{"formula": "indium arsenide", "case": "Sn-on-In substitution (Sn_In), defect charge +1, concentration 1e20 cm⁻³, carrier-phonon scattering not included", "xc": "PBEsol (partly with r²SCAN force constants) + T-matrix and Boltzmann transport", "remark": "the same calculation in r2SCAN missed its lab check on dopants that give free carriers; the defect's scattering is probably a little low; the host's gap nearly or wholly closes in this functional", "phononic thermal conductivity k_ph at 200 K [W/m-K]": 30.7, "phononic thermal conductivity k_ph at 400 K [W/m-K]": 13.2, "phononic thermal conductivity k_ph at 600 K [W/m-K]": 7.92}
{"formula": "adsorbate-free Si(001)-2×1 with one Sn atom on the nearest crystallographically similar top site not bonded to the site", "case": "reaction PH3(g) → PH2* + H* (dissociative adsorption) at the two atoms of one dimer (bare Si and bare Si), slab model with a 2.36 nm² lateral cell", "xc": "RPBE//r²SCAN+rVV10", "remark": "not checked against measurements", "energy of reaction, from isolated reactants to product [eV]": -1.68}
{"formula": "single Cu adatom at an Ta-substituted A-type step of Cu(111), with every second edge atom replaced by Ta", "xc": "transition-state theory on r²SCAN+rVV10", "remark": "this method missed its lab check on barriers; the added element's arrangement is assumed; only a scale, as the barrier is under 3 kT", "terrace hopping rate per path at 25 °C [s⁻¹]": 1.4e+11, "terrace hopping rate per path at 100 °C [s⁻¹]": 2.4e+11, "terrace hopping rate per path at 250 °C [s⁻¹]": 4.4e+11, "terrace hopping rate per path at 400 °C [s⁻¹]": 6.1e+11}
{"formula": "clean InP(001)-2×4 with mixed dimers", "case": "reaction Sb(CH3)3(g) → Sb(CH3)2* + CH3* (dissociative adsorption; Sb(CH3)2 goes to the In atom and CH3 to the P atom) at the two atoms of one dimer (bare In and bare P), 2.77 nm² cell", "xc": "r²SCAN+rVV10", "remark": "this method missed its lab check on barriers", "E_a from the adsorbed state [eV]": 2.48, "saddle-point energy relative to the separated reactants [eV]": 1.66, "activation energy for the back reaction [eV]": 2.82}
{"formula": "gaseous MoHCl3⁺", "case": "doublet, cation of: trichlorohydridomolybdenum", "xc": "ωB97X-D3(BJ)", "zero-point energy E_ZP [eV]": 0.305, "lowest harmonic wavenumber ν̃_min [1/cm]": 58, "highest harmonic vibrational frequency [1/cm]": 2119}
{"formula": "Si(111) with one H on each top Si atom", "case": "etch step H(g) → H (on the site's own Si), with the surface's Si-Si (the named bond) parted, which frees SiH2(OH)2 (the first reaction of H• near the Si-Si back bond of (*Si)SiH(OH)2), periodic surface cell, 1.15 nm² in area", "xc": "HSE06-D3(BJ)//r²SCAN+rVV10 with a CCSD(T) cluster correction", "remark": "not checked against measurements", "adsorption energy of the reactant in the initial state, negative when bound [eV]": 0.10}
{"formula": "SiH4 adsorbed on Si-terminated tetragonal MoSi2(112) precovered with 12.1 O per nm²", "case": "1.24 nm² cell", "xc": "rev-vdW-DF2", "remark": "this method missed its lab check on clean surfaces; the surface itself rearranges; the layer has a lower arrangement that the search missed; may include a further rebuilding of the surface", "energy of adsorption (negative = exothermic) [eV]": -0.42}
{"formula": "the gas-phase dissociative electron attachment e⁻ + BO → B + O⁻", "xc": "r²SCAN-D4//ωB97X-D3(BJ)", "remark": "not checked against measurements", "thermochemical onset at 0 K [eV]": 7.09}
{"formula": "the gas-phase reaction cyclo[CH(SiCl3)CHCHCHCH] → cyclo[C(SiCl2)CHCHCHCH] + HCl", "xc": "transition-state theory on PBE0-D3(BJ) with Lindemann falloff", "remark": "the same calculation in ωB97M-V missed its lab check on main-group rates; the saddle lies below the separated products", "log10 k(T, p) in s⁻¹ for T = 300 °C, p = 100 Pa, bath gas N2": -12.0}
{"formula": "a-InGaZnO (In:Ga:Zn = 3:1:1)", "case": "Zn atom (bonded to 4 O; to 5 O without the defect; 3.68 Å from the defect) at interstitial H (charge -1; as H on metal; nearest metals In at 1.8 Å, In at 2.2 Å, Ga at 2.9 Å, In at 3.0 Å and Zn at 3.7 Å)", "xc": "r2SCAN", "remark": "such values missed their lab check; a learned potential made the glass; usually not the lowest form at this charge; includes a lasting rearrangement of the glass", "C_Q (e²qQ/h) of ⁶⁷Zn [MHz]": 48.2, "quadrupole asymmetry parameter η": 0.36}
{"formula": "CoCl2 on Co(0001)", "xc": "r²SCAN+rVV10//rev-vdW-DF2", "remark": "the same calculation in rev-vdW-DF2 missed its lab check on binding energies", "harmonic-oscillator adsorption free energy at 10 Pa, 200 °C [eV]": -1.81, "harmonic-oscillator adsorption free energy at 10 Pa, 300 °C [eV]": -1.55, "harmonic-oscillator adsorption free energy at 10 Pa, 400 °C [eV]": -1.29}
{"formula": "O interstitial in 5:1:3 (In:Ga:Zn) amorphous In-Ga-Zn oxide", "case": "site that forms a peroxide in charge state 0, with one O bonded to Zn at 2.03 Å and In at 2.18 and 2.65 Å and the other to In at 2.10 and 2.16 Å, E_F at the CBM, referenced to ½O2", "xc": "HISS", "remark": "a learned potential made the glass; not checked against measurements, and a related check on crystals missed; one site in one model", "charged-state formation energy (q = 0) [eV]": 1.05, "charged-state formation energy (q = -2) [eV]": -1.07}
{"formula": "gaseous RuF3⁺", "case": "triplet, cation of: ruthenium trifluoride", "xc": "ωB97X-D3(BJ)", "remark": "a ground state's spin is unsure", "harm. freq. (mode 2/6, ascending) [1/cm]": 137, "harm. freq. (mode 3/6, ascending) [1/cm]": 195, "harm. freq. (mode 4/6, ascending) [1/cm]": 785, "harm. freq. (mode 5/6, ascending) [1/cm]": 791, "harm. freq. (mode 6/6, ascending) [1/cm]": 801}
{"formula": "α-cristobalite SiO2(101) with 4.9 Q3 silanols (single Si-OH) per nm²", "case": "reaction O-WF5* + SiH4 → O-WHF4* + SiH3F (ligand swap with a co-reactant; following O-H* + WF6 → O-WF5* + HF; the grafted W is bonded to one O of the surface), slab model with a 1.63 nm² lateral cell", "xc": "r²SCAN+rVV10", "transition-state Bader charge of the reacting W atom [e]": 3.31, "transition-state Bader charge of the reacting F atom [e]": -0.76, "transition-state Bader charge of the reacting Si atom [e]": 2.86, "transition-state Bader charge of the reacting H atom [e]": -0.55}
{"formula": "the reaction RuO(dmpd)* → RuO* + dmpd* on Ru(10-15)", "case": "dmpd: 2,4-dimethylpentadienyl", "xc": "rev-vdW-DF2", "Ru-C bond length in the transition state (breaking bond) [Å]": 3.02, "magnitude of the TS imaginary frequency with the slab atoms held fixed [1/cm]": 97, "total net Bader charge of the adsorbed species in the TS geometry [e]": -1.03, "zero-point energy correction to the forward activation energy [eV]": -0.03}
{"formula": "gaseous AlCl3(PMe3)⁻", "case": "doublet, in loosely held pieces, anion of: trichloro(trimethylphosphine)aluminium", "xc": "ωB97X-D3(BJ)", "remark": "the ion is at best metastable", "zero-point energy E_ZP [eV]": 3.220}
{"formula": "wurtzite GaN co-doped with Ca (16.7% of cation sites) and Ta (8.33% of cation sites)", "case": "single-domain, fully relaxed Ga36Ca8Ta4N48 supercell, one special quasi-random structure", "xc": "r²SCAN+rVV10", "remark": "not checked against measurements", "stiffness tensor element c11 [GPa]": 262, "stiffness tensor element c12 [GPa]": 123, "stiffness tensor element c13 [GPa]": 107, "stiffness tensor element c33 [GPa]": 252, "stiffness tensor element c44 [GPa]": 66}
{"formula": "monoclinic zirconium dioxide", "case": "Re-on-Zr substitution (Re_Zr), spin state with total moment 0 μB for defect charge +3 and 1 μB for defect charge +2", "xc": "HISS + one-dimensional multiphonon theory with HSE06 coupling", "remark": "the host also self-traps holes; the repulsion is overstated; such values missed their lab check badly, and real capture can be far faster", "direct multiphonon-emission cross section for valence-band hole capture at 300 K, q = +2 [cm²]": 2.3e-23}
{"formula": "the gas-phase dissociative ionization e⁻ + GaMe2(acac) → GaMe2⁺ + acac + 2 e⁻", "case": "acac: acetylacetonato", "xc": "r²SCAN-D4//ωB97X-D3(BJ)", "remark": "not checked against measurements", "thermochemical onset at 0 K [eV]": 10.61}
{"formula": "4H-silicon carbide", "sg": "P6_3mc, #186", "case": "vanadium-on-Si substitution, lattice site of multiplicity 2 and Wyckoff letter a, bonded to 4 C, bond lengths averaging 1.88 Å", "xc": "DD-RSH-CAM", "remark": "this method missed its lab check", "highest stable charge state [e]": 1, "lowest stable charge state [e]": -1}
{"formula": "Si DB backed by three O atoms near the Si0.75Ge0.25(001)/SiO2 interface, Si0.75Ge0.25 strained to Si", "case": "3.6 Å into the amorphous SiO2 from interface 2, total charge 0, reaction: Si• + HF → Si-F + H", "xc": "HSE06", "remark": "one path at one site in one model; the released atom ends up bonded, not free; not checked against measurements", "initial-state energy on the reaction path, measured from the bare neutral dangling bond and isolated HF [eV]": -0.32, "apparent activation energy relative to the separated neutral dangling bond and gas-phase HF [eV]": 0.77, "total-energy change from separated reactants to separated products [eV]": -1.00}
{"formula": "Al on In's site near the interface of amorphous HfO2 on amorphous In3GaZn2O8", "case": "1.5 Å into the amorphous In3GaZn2O8 from interface 1", "xc": "TASK", "remark": "one site in one model; one charge is only metastable; the glass itself may hold the carrier; includes a wider rearrangement of the stack; the same calculation in HSE06 missed its lab check", "ε(+2/+1) − E_VBM, a-In3GaZn2O8 [eV]": -0.18, "ε(+2/0) − E_VBM, a-In3GaZn2O8 [eV]": -0.27}
{"formula": "bulk SiGe (F-43m) in which 3.7% of the silicon sites are occupied by gallium (impurity density 8.7×10²⁰ cm⁻³)", "case": "ordered alloy, periodic dopants in charge state q = 0, undoped lattice parameters from r2SCAN, w/o SOC", "xc": "r2SCAN", "remark": "not checked against measurements", "E_V − E_F [eV]": 0.327, "Fermi level position below the conduction band minimum [eV]": 1.021}
{"formula": "GeCl4 on an unpassivated Ge(100) wafer surface, p(2×2) with buckled dimers", "case": "coverage 0.78 per nm², reacted: split into GeCl2 (on Ge) and 2 × Cl (on Ge), 2 Ge-Cl bonds opened", "xc": "ωB97M-V//r²SCAN+rVV10", "remark": "the same calculation in r2SCAN+rVV10 missed its lab check; other products may be lower", "reactive adsorption energy from the gas (negative if exothermic) [eV]": -3.35}